First-principles data

HISS run on carbon in place of silicon close to where SiO2 meets the polar surfaces of the 4H polytype of SiC, a-SiO2/4H-SiC(0001) Si-face, interface 1, 4.9 Å into the a-SiO2, site bonded to 4 O (remark: one site in one model; shallow levels aren't counted) finished: charge state of lowest formation energy for E_F from E_v to E_c of 4H-SiC = 0.00 e